Simulation summary

crystal & system & functional & remark & energy of the transition state relative to the gas-phase reactant [eV] \\
\hline
loss of one H atom from adsorbed (CH3)2NNH2 to the Mo(110) surface, leaving CH3N(CH2)NH2* and H*, at a C6H6 precoverage of 1.7 per nm² & cell cross-section 1.75 nm^2 & r²SCAN+rVV10//rev-vdW-DF2 & the same calculation in rev-vdW-DF2 missed its lab check on clean surfaces' barriers; any barrier to entering the layer is left out & -1.13 \\
the reaction N2H4* → NH2NH* + H* on Rh(111) precovered with 1.3 hfac per nm² & 1.57 nm² cell, hfac: hexafluoroacetylacetonate & RPBE//rev-vdW-DF2 & any barrier to entering the layer is left out & 0.05 \\
reaction N2H4* → 2 NH2* on Ir(211) precovered with 1.6 (MeCp) per nm² & cell cross-section 1.82 nm^2 & optB88-vdW//rev-vdW-DF2 & the same calculation in rev-vdW-DF2 missed its lab check on clean surfaces' barriers; any barrier to entering the layer is left out & -1.44 \\
the reaction Ru(cymene)(chd)* → Ru(cyclo[C(CH(CH3)2)CHCHC(CH2)CHCH])(chd)* + H* on Ru(0001) precovered with 7.5 O per nm² & 1.59 nm² cell, chd: 1,3-cyclohexadiene, cymene: p-cymene & rev-vdW-DF2 & this method missed its lab check on clean surfaces' barriers; any barrier to entering the layer is left out & -0.64 \\